DFT results

Crystal & Symmetry & System & Functional & Remark & Result & experiment \\
\hline
BaTa4S6 & P4/mmm, no. 123 & - & PBEsol & - & elastic constant C33 161.3 GPa; elastic constant C44 59.60 GPa; Poisson's ratio (Hill average) 0.246; longitudinal speed of sound in a polycrystal 5.024 km/s; transverse speed of sound in a polycrystal 2.917 km/s; elastic Debye temperature 359.8 K & - \\
tetrafluorogermane & C2/c, no. 15 & (010) biaxial strain, ε = +1% & HSE06+D3 & - & lattice constant a 9.285 Å; lattice constant b 4.448 Å; lattice constant c 8.630 Å; density 3.108 g/cm³; mean distance to the nearest neighbour 1.690 Å; shortest distance from F to its first shell of neighbours 1.690 Å & unstrained GeF4 (I-43m): density = 3.148 g/cm³ (solid) \\
2H-tungsten(IV) sulfide & - & - & rev-vdW-DF2 & - & mean electron effective mass 0.53 electron masses & - \\
Sn5C4O & R-3m, no. 166 & - & OFR2 & doubtful: it includes the strain energy of another functional's geometry & formation energy 0.7 eV per atom & - \\
Sr3N2 & R-3c & - & r2SCAN & - & shear modulus (Hill average) 27.23 GPa; Young's modulus (Hill average) 70.69 GPa; elastic constant C11 103.5 GPa; elastic constant C12 50.35 GPa; elastic constant C13 33.15 GPa & - \\
GeSi5 & P-3m1, no. 164 & -2% [0001] uniaxial strain & GFN1-xTB (tight binding) & - & volume 22 Å³ per atom & - \\
TiNbN & P4/nmm, no. 129 & - & mBEEF & - & formation energy -1.2 eV per atom & - \\
MnVB6 & Cm, no. 8 & - & MACE-MPA-0 (machine-learned potential) & - & volume 8 Å³ per atom & - \\
GeBiSbSe4 & - & sheet & MS2 & doubtful & ionization potential 5.8 eV & - \\
AgZn5 & P-62m, no. 189 & - & LDA & - & formation energy -0.1 eV per atom & - \\
NbTiSe4 & Cmmm, no. 65 & - & LDA & - & volume 22 Å³ per atom & - \\
Sc3InAlN5 & R3m, no. 160 & - & r2SCAN & - & volume 11 Å³ per atom & - \\
HfSiC2 & P63mc & - & PET-OMAD-S (machine-learned potential) & - & shear modulus (Hill average) 58.13 GPa; Young's modulus (Hill average) 156.3 GPa; elastic constant C11 276.9 GPa; elastic constant C12 100.5 GPa; elastic constant C13 122.7 GPa; elastic constant C33 265.9 GPa & - \\
SrSiCl6 & Fm-3m & on the lattice of BaSiCl6 & HSEsol+SOC & - & computed smallest direct gap 3.703 eV & - \\
PdPtNi4B2 & Amm2, no. 38 & (001) biaxial strain, ε = -0.8% & optB88-vdW & - & density of states within about 0.2 eV of the Fermi level 0.626 states/eV per atom & - \\
Ga2Al4P5As & Cm, no. 8 & (001) biaxial strain, ε = +1% & GFN1-xTB (tight binding) & - & volume 22 Å³ per atom & - \\
HfTiGe & P4/nmm, no. 129 & (110) biaxial strain, ε = +1% & PET-OMAD-S (machine-learned potential) & - & energy relative to the unstrained cell 3.019 meV/atom; mean in-plane stress, positive in tension 2.772 GPa & - \\
ScPt5In2 & I4/mmm & +0.75% biaxial strain in the (001) plane & r2SCAN & - & density of states within about 0.2 eV of the Fermi level 0.253 states/eV per atom; energy relative to the unstrained cell 1.181 meV/atom; mean in-plane stress, positive in tension 1.563 GPa & - \\
C13H6S12 & P-1 & - & HSE06+D3(BJ) & - & computed smallest direct gap 2.029 eV & - \\
Sr4As2O & I4mm, no. 107 & - & MACE-MPA-0 (machine-learned potential) & - & shear modulus (Hill average) 28.78 GPa; Young's modulus (Hill average) 72.02 GPa; elastic constant C11 101.2 GPa; elastic constant C12 23.86 GPa; elastic constant C13 26.01 GPa; elastic constant C33 81.68 GPa & - \\
Sr2IrCd2 & C2/m & - & PBEsol & - & density of states within about 0.2 eV of the Fermi level 0.473 states/eV per atom & - \\
TaMo3Se6Te2 & P3m1, no. 156 & - & rev-vdW-DF2 & - & density of states within about 0.4 eV of the Fermi level 0.291 states/eV per atom; spin polarisation near the Fermi level -1.61 %; largest spin moment on one atom 0.174 μB & - \\
cubic perovskite barium metatitanate & - & - & GW (G0W0 from PBE) & - & computed smallest direct gap 3.187 eV & band gap = 3.41 eV (thermal gap from high-temperature equilibrium conductivity (above 600 C), conductivity minimum vs PO2) \\
Hf5ZrZn2O2 & Amm2, no. 38 & pressure: 4 GPa & PBEsol & - & computed band gap 0.0 eV & - \\